compound; symmetry; system; functional; remark; result
Ga2Mg4Nd; Cmmm, No. 65; -; DFT-r2SCAN; -; "modulus of rigidity (G) 35 GPa; Young's modulus 86 GPa"
ZnSr2Ge2O7; P-421m, No. 113; -; r2SCAN, harmonic; -; "lowest Γ-point optical phonon frequency (r2SCAN, negative if imaginary) 62 1/cm; r2SCAN frequency of the highest-lying Γ phonon before the LO-TO correction 853 1/cm; lowest phonon frequency at cell-doubling wave vectors from r2SCAN (negative values denote imaginary modes) 41 1/cm; most negative vibrational frequency with the r2SCAN meta-GGA (0 if all frequencies are real) 0 1/cm; maximum phonon frequency (r2SCAN) 863 1/cm; average phonon frequency (r2SCAN) 343 1/cm"
ZnCd2Se3; Cmc21, No. 36; -; DFT-r2SCAN; -; formation energy -0.79 eV per atom
Sn3Co2Fe; Pmma, No. 51; -; DFT-r2SCAN; -; volume 17.5 Å³ per atom
GaIrTi6(110) slab; Pm-3, No. 200; -; DFT (LDA); -; workfunction 3.52 eV
Sn2Rh; I4/mcm, No. 140; -; the Boltzmann equation for a metal (r2SCAN, scaled by Ziman's formula, with PBEsol's spin-orbit correction); -; phonon contribution to the resistivity at 77 K from Ziman's formula with the r2SCAN functional and any spin-orbit coupling (SOC) correction 3.72 micro-ohm cm
Cd2GeSiP4; I-4, No. 82; -; DFT-HSE06; -; "HSE06 lattice thermal conductivity in the a direction at 300 K from the phonon BTE 14.51 W/(m·K); lattice thermal conductivity κ_b at 300 K from HSE06 BTE calculations 14.51 W/(m·K); lattice thermal cond. κ_latt ∥ c (T = 300 K, HSE06, Boltzmann eq.) 13.52 W/(m·K); phonon MFP at 50% of cumulative κ_L at 300 K from the HSE06 Boltzmann transport equation 539.5 nm; average lattice thermal conductivity without isotope scattering at 300 K from the Boltzmann transport equation using HSE06 14.52 W/(m·K); four-phonon scattering fraction for heat-carrying phonons at 300 K (BTE, HSE06) 9.0 %"
Ba2CN2F2; Cmce, No. 64; temperature: 300; derived from AMSET without the carriers' screening of phonons (r2SCAN's bands fitted to HSE06's, with spin-orbit coupling), and from the phonons' Boltzmann equation (r2SCAN); -; peak p-type ZT at 900 K with the lattice thermal conductivity scaled from 300 K 0.0924
BiCdAs; P1, No. 1; -; r2SCAN, with independent particles; -; "extinction coefficient κ of the film at a wavelength of 193 nm 1.84; index of refraction of the film at 193 nm 0.81"
MoLaO3; Pnma, No. 62; temperature: 300, grain: 50; r2SCAN+U; without scattering by spins; "largest eigenvalue of κ_lat (r2SCAN+U, phonon BTE, T = 300 K) 5.33 W/(m·K); average lattice thermal conductivity of the isotopically pure crystal at 300 K (BTE, r2SCAN+U) 5.27 W/(m·K); a-axis lattice thermal conductivity κ_lat at 300 K (r2SCAN+U, phonon BTE) 5.32 W/(m·K); b-axis κ_L at 300 K from the phonon BTE with r2SCAN+U 5.01 W/(m·K); κ_L along c at 300 K (r2SCAN+U, phonon BTE) 5.33 W/(m·K)"
GaGe2Bi; I-42d, No. 122; -; DFT-HSE06; -; calculated bandgap energy 0.00 eV
Ni2Te3O8(111) slab; C2/c, No. 15; -; r2SCAN+U; -; surface energy per unit area 0.46 J/m2